r2SCAN+rVV10 run on NiAl(110) surface carrying 1.1 adsorbed hydrogen atoms per nm², with no adsorbates beforehand, surface area of 0.92 nm² per cell (remark: from a provisional projection) finished: mean H-Ni ICOHP (added H bonded to 1 Al and 2 Ni) = -1.35 eV, mean H-Ni bond order ICOBI (added H bonded to 1 Al and 2 Ni) = 0.17, mean H-Al ICOHP (added H bonded to 1 Al and 2 Ni) = -2.10 eV, mean H-Al bond order ICOBI (added H bonded to 1 Al and 2 Ni) = 0.29